Computed values

amorphous InGaZnO4 of low density (5.24 g/cm³), O atom (bonded to 1 In and 2 Ga; 2.52 Å from the defect) at an O vacancy with one H 2.1 Å away (charge -1; as H on metal; the missing O was bonded to 2 Ga and 1 Zn; the metals nearest to the vacant site are Ga at 1.4 Å, Ga at 1.4 Å, Zn at 1.9 Å, Ga at 3.8 Å and In at 3.8 Å)
functional: DFT-r2SCAN
remark: not checked against measurements; a learned potential made the glass; metals trap two of the electrons, and in HSE06 such forms are almost never as stable as charge +1; without the cell's charged background, about 0.2 eV higher per unit of positive charge; with the core hole its sign may differ
initial-state O 1s binding energy relative to the average for oxygen in the defect-free film: -0.18 eV
change in the atom's initial-state O 1s binding energy on introducing the defect: -0.22 eV

ZrCl4 on Al-terminated D0₂₃-ZrAl3(110)
functional: detailed balance with unit sticking on rev-vdW-DF2
remark: this method missed its lab check on binding energies
log10 of the rate constant for desorption in s⁻¹ at 200 °C: -7.7
log10 of the rate constant for desorption in s⁻¹ at 300 °C: -3.3
log10 of the rate constant for desorption in s⁻¹ at 400 °C: -0.3

V_Si near the interface of HfO2/SiO2 on Si(110), 0.8 Å into the Si from interface 1, the upper (110) face of Si against SiO2, at a site bonded to 1 O + 3 Si
functional: HISS
remark: one site in one model; one charge is only metastable; includes a wider rearrangement of the stack; the carrier is trapped on other atoms nearby; the same calculation in HSE06 missed its lab check
defect level (0/-1) above EV of silicon: 1.63 eV
defect level (-1/-2) above EV of silicon: 1.79 eV

diamond cubic elemental silicon, C-Sn pair (C_{i}–Sn_{Si}), charge -1, Cs symmetry, local vibrational mode: the 4th highest of 4 found about its light atoms, mostly of atoms other than the defect's C
functional: DFT-r2SCAN
remark: the defect has a further local mode, which wasn't calculated
higher of the kinetic energy distribution (KED) fractions for the 2 silicon atoms 1.79 Å from the defect's carbon: 0.30
lower of the kinetic energy distribution (KED) fractions for the 2 silicon atoms 1.79 Å from the defect's carbon: 0.24
fraction of the mode's kinetic energy on a Si atom 1.76 Å from the defect's C atom: 0.18
mode KE fraction on one nearby Si: 0.07

monatomic carbon adsorbed on the Si-terminated (112) facet of tetragonal-phase WSi2 after adsorption of 4.8 fluorine atoms per square nanometer, 1.24 nm² surface supercell
functional: rev-vdW-DF2
remark: the surface itself rearranges
Bader net charge Q_ads: -1.92 e
adsorption-induced work function shift Δφ: -0.01 eV
largest harmonic frequency of the adsorbed species: 818 1/cm

subsurface interstitial B under the Ni-terminated δ-Ni2Si(100) surface, cell axes with b < a < c, 1.9 B/nm², most stable site 2.15–4.3 Å below the surface
functional: r2SCAN+rVV10 on rescaled rev-vdW-DF2 geometries
remark: the same calculation in rev-vdW-DF2 missed its lab check on pure metals; a host atom moved far off its site; metastable, as a structure with a displaced host atom lies lower
ΔE relative to on-surface B: 1.25 eV

GeO2 glass, reaction Ge-O + CH3OH → Ge-OCH3 + H-O of one molecule with one Ge-O bond, once the molecule has reacted with one 1.75 Å bond between the attacked Ge (bonded to 4 O) and the leaving O (bonded to 2 Ge, bond angle 113°), selected for its low transition state
functional: r2SCAN+rVV10
remark: a learned potential made the glass; the attacked bond doesn't fully break
Bader charge on the attacked Ge atom: 2.52 e
Bader charge on the leaving O atom: -1.27 e
Bader effective charge of the O atom originating from the molecule: -1.17 e
Bader charge of the transferred hydrogen: 0.68 e

a shorted capacitor of polar (Pca21) ZrO2 (111) between Ru(0001) electrodes, 6 cation planes thick, hcp Ru strained to fit the film, abrupt single-domain model, polarization counted from cubic fluorite, with 1/2 F added for each outermost cation at its top interface, polarized toward the top interface
functional: LDA on r2SCAN+rVV10 geometries
remark: not checked against measurements; rough, as the potential in the film isn't linear; the film became distorted at an interface
out-of-plane electric field in the film (negative when opposite to the polarization): 1.2 MV/cm

hydroxylated monoclinic ZrO2(-111), with 4.5 bridging OH per nm², surface Zr atom (bonded to 6 O, and to F of the adsorbate; 1.5 Å below the adsorbate-free surface's top heavy atom; one of 2 alike) beside intact adsorbed WF6, coverage 0.75 per nm²
functional: r2SCAN+rVV10
remark: a bond of the surface opens
min. Zr-O bond distance: 2.06 Å
longest Zr–O bond length: 2.34 Å
Zr–F(ads) bond length: 2.18 Å

reactant complex (RC) of the oxidative addition PtCl2(CO)2(g) + HF(g) → PtHCl2F(CO)2(g), multiplicity = 1
functional: ωB97X-D3(BJ)
relative entropy at 298 K and 1 bar (vs. separated reactants): -113.1 J/(mol K)
sum of Hirshfeld charges on the atoms of the first reactant: 0.09 e

Ru(0001)-p(2×2)-O (θ = 1/4, hcp sites), P atom (bonded to 3 O and C) of intact adsorbed BuPO3H2, surface coverage 0.57 nm⁻²
functional: RPBE ΔSCF on r2SCAN+rVV10 geometries
remark: its lab check passed, but had no case like this
P 2p3/2 BE (vs. EF, one-point calibration to experiment): 133.28 eV

NiCl2* → NiCl* + Cl* on H-precovered Al/Ni-terminated NiAl(110) (12.8 H/nm²), 0.94 nm² surface supercell
functional: harmonic transition-state theory on RPBE//rev-vdW-DF2
remark: the layer rearranges into a higher form than its reference, and a lower one may exist; the barrier may be too high, as the path starts above the reactants' lowest state; the saddle has no imaginary mode on a rigid slab
log₁₀ of the forward rate constant kf (s⁻¹) at 200 °C: 8.8
log₁₀ of the forward rate constant kf (s⁻¹) at 300 °C: 9.5
log₁₀ of the forward rate constant kf (s⁻¹) at 400 °C: 10.0

amorphous In-Ga-Zn oxide (In:Ga:Zn = 2:3:1), Ga atom (bonded to 5 O at 1.86 to 2.33 Å), defect-free, quenched sample 4
functional: HSE06 on r2SCAN geometries
remark: such values missed their lab check; a learned potential made the glass
⁷¹Ga C_Q: -9.7 MHz

zinc-blende ZnTe, vacancy-N pair (VTe–NTe), charge +1, Cs symmetry, local vibrational mode: the 6th highest of 6 found about its light atoms, mostly of atoms other than the defect's N, in a phonon gap
functional: DFT-r2SCAN
remark: its lab check passed, but had no case like this; the structure may be metastable in r2SCAN; further local modes may be missing
ω_harm: 148 1/cm
harmonic vibrational frequency with the defect's ¹⁴N replaced by ¹⁵N: 148 1/cm

Mo3Al [Pm-3n, no. 223], Ge incorporated on the Al sublattice (GeAl)
functional: PBEsol on r2SCAN geometries
remark: not checked against measurements
heat of solution of germanium (references: bulk Ge and bulk Al): 0.08 eV

transition state in the aqueous cleavage of the Ge-Si bond of Ge(OH)-Si at a corner of a ten-atom cage cut from silicon and capped with H, as on a (111) face, with Si elsewhere (a cluster model of SiGe) by F⁻, 3 further explicit waters, etchant at 1 mol/L, direct path with no adduct; at this point: Ge-F forms, Ge-Si breaks and H transfer
functional: B3LYP-D4/C-PCM
Ge–Si(leaving group) distance: 4.131 Å
imaginary-mode frequency νi (magnitude): 1160 1/cm
bond-forming Ge–F distance: 1.843 Å
entering group–reaction centre–leaving group angle: 145 °

the transition state in the aqueous oxidation of the Si-Si bond of Si(SiH3)(OH)2-SiH3 (a cluster model of silicon) by ClO⁻, 3 further explicit waters, etchant at 1 mol/L, one-step oxidation; at this point: 2 Si-O bonds form, Si-Si breaks and O-Cl breaks
functional: ωB97M-V/SMD//B3LYP-D4
Wiberg bond index (WBI) for the Si-Si bond to the departing group: 0.93
IAO charge on the central Si atom: 1.07 e
charge of the departing Si atom in the intrinsic atomic orbital basis: 0.35 e
Wiberg bond order (WBO) of the forming silicon–oxygen bond: 0.18

hydroxylated monoclinic HfO2 (001) with a bridging OH density of 7.6 nm⁻², reaction O-H* + O-SiH3* → (O)2SiH2* + H2 (later ligand exchange; following O-H* + SiH3(NiPr2) → O-SiH3* + HNiPr2; the grafted Si is bonded to one O of the surface), 1.06 nm² surface cell
functional: HSE06-D3(BJ)//r2SCAN+rVV10
calculated initial band gap Eg of the thin slab with its surface states: 5.93 eV
E_HOMO − E_vac of the slab before the reaction step: -7.95 eV
lowest unoccupied eigenvalue of the slab prior to the step (E_vac = 0): -2.02 eV

AlI3 on the Al-terminated (110) surface of γ-TiAl bearing 17.5 F atoms per nm², 1.37 nm² surface supercell
functional: rev-vdW-DF2
remark: the surface itself rearranges; the layer rearranges into a higher form than its reference, and a lower one may exist; it may split as it lands; the layer has a lower arrangement that the search missed; the search may have missed a lower arrangement of the layer; may include a further rebuilding of the surface
Bader net charge Q_ads: 0.17 e
adsorption-induced work function shift Δφ: 0.10 eV
largest harmonic frequency of the adsorbed species: 421 1/cm

amorphous oxide of In and Ga in the atomic ratio 1:5, O atom (neighbours Ga at 1.83 Å (which has 4 O), Ga at 1.86 Å (4 O), In at 2.15 Å (6 O)), quenched structure 6, no defects
functional: DFT-r2SCAN
remark: not checked against measurements; a learned potential made the glass
initial-state O 1s binding energy relative to the average for oxygen in the defect-free film: 0.16 eV

diamond-cubic Ge [Fd-3m], B on Ge's site next to N on Ge's site, at the measured lattice, charge 0, C3v symmetry, local vibrational mode: the 2nd highest of 3, 2-fold degenerate
functional: DFT-r2SCAN
harmonic wavenumber shift Δν for ¹⁵N-for-¹⁴N substitution at the defect's nitrogen atom: -17.0 1/cm

reactant complex of the gas-phase protolysis Ir(acac)(CO)2 + (CH3)2NNH2 → Ir(CH3N(CH3)NH)(CO)2 + Hacac, singlet; Hacac: acetylacetone (enol), acac: acetylacetonate
functional: ωB97X-D3(BJ)
relative entropy at 298 K and 1 bar (vs. separated reactants): -161.3 J/(mol K)
sum of Hirshfeld charges on the atoms of the first reactant: 0.01 e

hexagonal gallium mononitride, vacancy-P pair (VGa–PN), net magnetization 0 μB (q = -1), 1 μB (q = -2)
functional: DD-r2SCAN
remark: the same atoms are lower as another defect
ε(-1/-2) − Ev: 2.43 eV
Ec − ε(-1/-2): 1.26 eV

cation-deficient wurtzite Zn0.67Mg0.33O with 4.17% of cation sites vacant to compensate Si on 4.17% of cation sites, 0 GPa, Zn28Mg16Si2O48 quasirandom supercell, single configuration
functional: DFT-HSE06
remark: not checked against measurements
longitudinal sound velocity v33^D: 6.49 km/s